DFT results

| formula | case | functional | remark | restoring force on the HfF group at t = 15.18 fs [eV/Å] | restoring force on the HfF group at t = 31.57 fs [eV/Å] | restoring force on the HfF group at t = 49.51 fs [eV/Å] | restoring force on the HfF group at t = 69.26 fs [eV/Å] | restoring force on the HfF group at t = 98.45 fs [eV/Å] | restoring force on the HfF group at t = 137.65 fs [eV/Å] |
|---|---|---|---|---|---|---|---|---|---|
| fluorinated monoclinic HfO2(001), with 7.6 bridging F per nm² | recoil ejection of HfF from the surface, kick along the outward normal to the group HfF as a whole with ligands that it shared with its neighbours, which has 4 Hf-O, 1 Hf-F and 1 F-Hf bonds to the surface and whose Hf lies 1.13 Å below the highest atom, 1.06 nm² cell at 0 K, one trajectory after a recoil of 14.26 eV | r2SCAN molecular dynamics | may be off, as the trajectory didn't conserve energy well | 6.07 | 4.68 | 4.30 | 6.26 | 2.40 | 1.35 |